{"formula": "(Nd, Al) co-substituted perovskite CaTiO3 (3 Nd on Ca sites and 3 Al on Ti sites per 8 formula units)", "case": "single quasirandom supercell with P1 symmetry at zero stress, pseudocubic axes a, b, c from shortest to longest", "xc": "r2SCAN+rVV10", "remark": "not checked against measurements; the perovskite cell's tilts and polarity may come from its cation order; includes local shifts around the defects", "average polar shift of Ti in the a direction [Å]": 0.002, "average polar shift of Ti in the b direction [Å]": 0.027, "mean polar off-centring of titanium along the c axis [Å]": 0.040}
{"formula": "anatase TiO2 with 2 Y for Ti and 1 Mo for Ti in 16 formula units", "case": "lowest arrangement found, stress-free, space group P1, the ideal anatase cell's axes a ≤ b", "xc": "r2SCAN+rVV10", "remark": "not checked against measurements; includes local shifts around the defects", "average polar shift of Ti in the a direction [Å]": 0.023, "average polar shift of Ti in the b direction [Å]": 0.013, "mean polar off-centring of titanium along the c axis [Å]": 0.002}